First-principles data

Crystal	Space group	System	Theory	Remark	Result
aqueous cleavage of the Ge-N bond of Ge(OH)3-NHGeH3 (a cluster model of germanium oxynitride) by H3PO4	-	3 additional explicit water molecules, 1 M etchant, associative mechanism	PBE0-D3(BJ)/SMD//B3LYP-D4	this method missed its lab check	Gibbs free energy barrier at 25 °C (largest rise from the reactants or any preceding minimum) 40.9 kJ mol⁻¹; per-bond log10 TST rate (rate in s⁻¹) for 1 M etchant at T = 25 °C 5.6
dried a-SiO₂ with strained, exposed Si sites and 1.4 free OH/nm²	-	reaction [C6H6N]* + Ru(tmm)(CO)3 → [C6H6N]Ru(tmm)(CO)2* + CO (Ru(tmm)(CO)3 = tricarbonyl(trimethylenemethane)ruthenium) at a full inhibitor layer of aniline (bound by aniline → C6H6N* + H*; 1.4 per nm²), less one molecule per cell,, 1.45 nm² supercell, gas pressure 10 Pa	transition-state theory on ωB97M-V//r2SCAN+rVV10	not checked against measurements; an unconfirmed saddle; one patch of a glass that a learned potential made; the separated products may be too high; the slab has a lower form; with estimated vibrations	log10 of net reaction events per site per second at 150 °C, disregarding competing reactions -15.9; log10 of net reaction events per site per second at 250 °C, disregarding competing reactions -13.1; log10 of net reaction events per site per second at 350 °C, disregarding competing reactions -11.1
bare Ru(0001) slab	-	tetrakis(dimethylamido)hafnium adsorbed on a full inhibitor layer of chlorotrimethylsilane (bound by SiMe3Cl → SiC3H8Cl* + ½ H2; 1.9 per nm²), less one molecule per cell,, 1.57 nm² supercell	r2SCAN+rVV10	the inhibitors move aside, over an unknown barrier; the reference layer relaxed to a lower form	closest approach of the molecule's Hf to any surface Ru atom 2.84 angstrom; vertical distance of the precursor's Hf above the undisturbed layer's highest heavy atom -0.9 angstrom; Bader charge of the adsorbate 0.08 e
reaction of the HF₂⁻ anion with Ge(GeH₃)(SiH₃)(OH)–SiH₃ (model compound for SiGe) that cleaves the Ge–Si linkage in water	-	3 extra explicit H2O, [etchant] = 1 M, direct route, no adduct	ωB97M-V/C-PCM//B3LYP-D4	this method missed its lab check	G(reactant complex) − G(separated reactants) at 25 °C 21.7 kJ mol⁻¹; G_rel of the intermediate after bond scission and attachment of a new group to the center (25 °C, reference: separated reactants) 137.5 kJ mol⁻¹; free energy at 25 °C of the second activated complex (3 hydrogen transfers) relative to the sum of the individual reactant free energies 146.5 kJ mol⁻¹; G_rel of the product complex (25 °C, reference: infinitely separated reactants) -3.7 kJ mol⁻¹
B-substituted Si (Fd-3m, dopant site fraction 3.12%, dopant density 1.5×10²¹ cm⁻³)	-	regularly spaced neutral dopants, constrained to the pristine r2SCAN cell, no SO coupling	LAK on r2SCAN geometries	not checked against measurements	εv − εF 0.391 eV; conduction band minimum relative to the Fermi level 1.513 eV
AuCa₃	Pnma	r2SCAN cell and atomic positions, with b > a > c	LAK + Boltzmann transport with a constant mean free path	the same calculation in r2SCAN missed its lab check; a component's sign depends on the scattering that is assumed	ordinary Hall effect (OHE) coefficient in a weak a-axis magnetic field at 295 K (negative for electrons) 1.67 ×10⁻¹⁰ m³/C; low-field Hall coefficient R0 for H ∥ b at T = 295 K 3.61 ×10⁻¹⁰ m³/C; ordinary part of the weak-field Hall coefficient at 295 K for H//c (RH < 0 if electron-like) -0.962 ×10⁻¹⁰ m³/C; direction-averaged initial slope dρ_H/dB of the ordinary Hall resistivity at 295 K (negative if electron-like) 1.44 ×10⁻¹⁰ m³/C
wurtzite AlN with Be on 8.33% of the cation sites and Si on 8.33% of the cation sites	-	stress-free, one quasi-random Al40Be4Si4N48 cell	r2SCAN+rVV10	-	open-circuit longitudinal sound velocity along the c axis 11.08 km/s
amorphous In-Ga-O with In:Ga = 2:1	-	48 In atoms, non-defective cell, melt-quench realization 1	HSE06 on r2SCAN geometries	such values missed their lab check, which had only other elements; a learned potential made the glass	mean absolute ¹¹⁵In quadrupolar coupling constant C_Q over all sites 207 MHz; mean indium-115 quadrupolar coupling magnitude C_Q for the 18 atoms with 5 oxygen nearest neighbours 220 MHz; mean indium-115 quadrupolar coupling magnitude C_Q for the 27 atoms with 6 oxygen nearest neighbours 197 MHz
the reaction SiH3N(C(CH3)(NCH3))(CH3)* → Me-amd* + SiH3* on Ni-terminated δ-Ni2Si(100) (axes b < a < c)	-	Me-amd: N,N'-dimethylacetamidinate	harmonic transition-state theory on optB88-vdW//rev-vdW-DF2	the same calculation in rev-vdW-DF2 missed its lab check on barriers; it probably has a faster way to split; only an estimate, as no saddle converged	log10(kf/s⁻¹) at 200 °C 4.6; log10(kf/s⁻¹) at 300 °C 6.0; log10(kf/s⁻¹) at 400 °C 7.0; log10 of the reverse reaction rate per site in s⁻¹ at unit coverages and 300 °C 3.6; common logarithm of the reaction probability per molecule striking the surface from the gas at 300 °C 0.0
I4/mmm Pt2Si(112) with one adsorbed C atom per cell	-	surface area per cell: 137 Å²	PBEsol + Boltzmann transport	the same calculation in r2SCAN missed its lab check on pure metals	diffuse scattering fraction 1 - p (0 for specular scattering) 0.826; Δρ·d per surface, thick-film limit, averaged over current directions 24.94 μΩ cm nm; dρ/d(1/t) per surface in the thick-film limit, J ∥ [111̄] 20.55 μΩ cm nm; dρ/d(1/t) per surface in the thick-film limit, J ∥ [11̄0] 29.31 μΩ cm nm; diffuse scattering cross section per defect 6.3 Å²; Δ(ρd) at 1 defect/nm², relative to the clean surface 1.90 μΩ cm nm
amorphous In-Ga-Zn-O (In:Ga:Zn = 3:1:1)	-	Zn atom (bonded to 4 O; to 5 O without the defect; 2.66 Å from the defect) at an O vacancy (charge +2; the missing O was bonded to 2 In and 2 Zn; nearest metals Zn at 2.2 Å, Zn at 2.7 Å, In at 2.9 Å, Ga at 3.1 Å and Ga at 3.1 Å)	DFT-r2SCAN	not checked against measurements; a learned potential made the glass; without the cell's charged background, about 0.2 eV higher per unit of positive charge; with the core hole its sign may differ	initial-state zinc 1s core-electron binding energy minus its mean value in the film without defects -0.10 eV; initial-state contribution to the Zn 1s binding energy shift, referenced to the same atom with no defect present 0.01 eV
2H-MoS₂	P6₃/mmc	interstitial W	r2SCAN+rVV10	this charge state isn't settled	Q_Bader(W), q = +2 1.42 e; Q_Bader(W), q = +1 1.32 e; Q_Bader(W), q = 0 1.20 e; Q_Bader(W), q = -1 1.17 e
CH₃CH* + O* -> CH₃C* + OH* on Cu (111)	-	-	optB88-vdW//rev-vdW-DF2	not checked against measurements	ΔrE for separately adsorbed species -0.37 eV
amorphous Al₂O₃ with 7.2 OH/nm²	-	reaction O-H* + MoO2Br2 → O-MoOBr2(OH)*, 1.11 nm² supercell	HSE06-D3(BJ)//r2SCAN+rVV10	r2SCAN+rVV10 missed its lab check on barriers; includes a surface proton's move; one patch of a glass that a learned potential made; the slab has a lower form	energy barrier with respect to the adsorbed state 1.15 eV
4H-CSi	-	Mn atom occupying a Si lattice site, 4H polytype, charge 0, spin 3/2, on the hexagonal site of Si, about C3v symmetry, nucleus: C with 4 Si at 1.88 to 1.89 Å, 4.77 Å from the atom with the most spin, mean of 3 alike	DD-PBE0 on HSE06 geometries	may be spin-contaminated	carbon-13 contact hyperfine coupling 2.38 MHz; ¹³C anisotropic hyperfine parameter b (A∥ = a + 2b) 0.29 MHz; Voronoi spin population of the atom 0.004 electrons
Hf5Pd9P7	Amm2	r2SCAN structure, axes a < c < b	DFT-r2SCAN	-	vF (Fermi-surface average) 2.58 ×10⁵ m/s
aqueous-phase conversion of [Co(OH)₃(H₂O)]⁻ to [Co(OH)₄]²⁻ with release of H⁺	-	-	ωB97M-V/C-PCM//B3LYP-D4 with no outer waters and a literature proton hydration energy	the same calculation in ωB97M-V/SMD missed its lab check	pK_a at 25 °C 19.3
AlHF(ads) on Mo(110)	-	-	rev-vdW-DF2	some starts fell apart, so it may be short-lived	net adsorbate charge (Bader partitioning of the electron density) 0.02 e; work-function difference between the surface with and without the adsorbate, one adsorbate per 1.12 nm² 0.50 eV; highest harmonic vibrational frequency of the adsorbate 1524 cm^-1
wurtzite-type AlN with scandium substituted on 4.17% of the cation sites	-	no applied stress, one SQS realization with cell contents Al₄₆Sc₂N₄₈	HSE06 on r2SCAN+rVV10 geometries	this method missed its lab check	theoretical energy gap (counting any defect levels) 5.6 eV
HF adsorbed on Al/Co-terminated CoAl(110)	-	-	rev-vdW-DF2	this method missed its lab check	adsorption energy E_ads (negative = bound) -0.25 eV
gas-phase ion-pair formation e⁻ + ZrMeCl → ZrMe⁺ + Cl⁻ + e⁻	-	-	B2GP-PLYP-D3(BJ)//ωB97X-D3(BJ)	not checked against measurements; a ground state's spin is unsure	thermodynamic threshold (T = 0 K) 7.83 eV
Sc2Pt	Pnma	r2SCAN structure, axes b < a < c	LAK	-	Sharvin conductance per unit area through the (001) plane 0.374 ×10¹⁵ S/m²; Sharvin conductance per unit area through the (100) plane 0.237 ×10¹⁵ S/m²; Sharvin conductance per unit area through the (010) plane 0.386 ×10¹⁵ S/m²; Sharvin conductance per unit area through the (110) plane 0.348 ×10¹⁵ S/m²; Sharvin conductance per unit area through the (101) plane 0.306 ×10¹⁵ S/m²; Sharvin conductance per unit area through the (011) plane 0.376 ×10¹⁵ S/m²
amorphous HfO2 with 6.7 OH per nm²	-	reaction O-H* + HfI4 → O-HfI3* + HI at a full inhibitor layer of butanethiol (bound by BuSH + OH* → C4H9S* + H2O; 3.3 per nm²), 1.19 nm² cell, gas at 10 Pa	transition-state theory on optB88-vdW//r2SCAN+rVV10	not checked against measurements; one patch of a glass that a learned potential made; with estimated vibrations	log10 of net reaction events per site per second at 150 °C, disregarding competing reactions -3.4; log10 of net reaction events per site per second at 250 °C, disregarding competing reactions -2.9; log10 of net reaction events per site per second at 350 °C, disregarding competing reactions -2.7
gas-phase C₂H₄⁺ formation via e⁻ + Rh(C₂H₄)(CO) → Rh(CO) + C₂H₄⁺ + 2e⁻	-	-	B2GP-PLYP-D3(BJ)//ωB97X-D3(BJ)	not checked against measurements	thermodynamic threshold (T = 0 K) 11.67 eV